First-principles data

According to r2SCAN meta-GGA, Nb$_{3}$FeCu in Fmmm (-1.5% biaxial strain in the (001) plane) has a N(E) within ~0.2 eV of E$_{F}$ of 1.112 states/eV per atom, a strain energy per atom of 4.154 meV per atom and an avg. in-plane stress (+ = tension) of -2.522 GPa.
According to r2SCAN meta-GGA, CoNi2Ga in P4/mmm (-3% biaxial strain in the (001) plane, other dimensions held) has a N(E) within ~0.2 eV of E$_{F}$ of 0.535 states/eV per atom, an average v$_{F}$ of 3.060 10⁵ m/s, a near-E$_{F}$ spin polarization of -62.82 %, a largest single-site spin moment (m$_{max}$) of 1.721 μB, a strain energy per atom of 27.85 meV per atom and an avg. in-plane stress (+ = tension) of -14.25 GPa.
According to DFT (PBEsol), tetragonal Mo2B in I4/mcm (-1.5% biaxial strain in the (100) plane) (remark: doubtful: the k-mesh, or the interpolation on it, may be too coarse) has a N(E) within ~0.2 eV of E$_{F}$ of 0.696 states/eV per atom.
According to DFT-LDA, UFe4Si4 in I4/m (remark: not the ground state) has a N(E) within ~0.2 eV of E$_{F}$ of 1.275 states/eV per atom, a near-E$_{F}$ spin polarization of 42.71 % and a largest single-site spin moment (m$_{max}$) of 1.412 μB.
According to HISS, HfTiZr$_{4}$Sn$_{4}$ in P4/m (on the lattice of HfTiZr4Ga4) has a N(E) within ~0.2 eV of E$_{F}$ of 0.522 states/eV per atom.
According to optPBE-vdW, WIn$_{2}$OF$_{5}$ in I4mm (at 6 GPa) has a N(E) within ~0.2 eV of E$_{F}$ of 0.606 states/eV per atom.
At the rVV10 level, ScPtCuSn in F-43m shows a N(E) within ~0.2 eV of E$_{F}$ of 0.373 states/eV per atom and an average v$_{F}$ of 5.228 10⁵ m/s.
According to HSE06 hybrid DFT, Lu$_{2}$AsSb in R-3m (on the lattice of Y2AsSb) has a N(E) within ~0.2 eV of E$_{F}$ of 0.083 states/eV per atom.
According to WC, Pb2HgSnTe4 in P2/m has a N(E) within ~0.2 eV of E$_{F}$ of 0.202 states/eV per atom.
According to DFT (PBEsol), MnCo4Pt in P2/m (+3% uniaxial strain along [100]) has a N(E) within ~0.2 eV of E$_{F}$ of 0.962 states/eV per atom, a near-E$_{F}$ spin polarization of -42.56 %, a largest single-site spin moment (m$_{max}$) of 2.801 μB and a stress along the uniaxial loading direction (positive for tension) of 8.880 GPa.
According to DFT-LDA, Pd5ZnBi in P4/mmm has a N(E) within ~0.2 eV of E$_{F}$ of 0.543 states/eV per atom.
At the r2SCAN meta-GGA level, Ti2GaN in P63/mmc (+1.6% uniaxial strain along [1-100]) shows a N(E) within ~0.2 eV of E$_{F}$ of 0.412 states/eV per atom, a strain energy per atom of 2.827 meV per atom and a stress along the uniaxial loading direction (positive for tension) of 4.327 GPa.